Compound	Case	Method	Remark	Al 2p3/2 XPS peak position on a binding-energy scale zeroed at the adsorbate-free surface's vacuum level and calibrated with one measured line [eV]
AlN(0001), with three F for every four top Al atoms	Al atom (in C2H6Al; bonded to 2 C, and to 2 F of the surface) of reacted AlMe2Cl (split into C2H6Al (on Al and F) and Cl (on Al)), coverage 1.00 per nm²	HSE06 ΔSCF on r2SCAN+rVV10 geometries	its lab check passed, but had no case like this; the slab has an unscreened polarization field; the slab's own field lowers the top's lines by roughly 0.55 eV against the substrate's; its calibration, in a metal, may not carry over; other products may be lower	81.52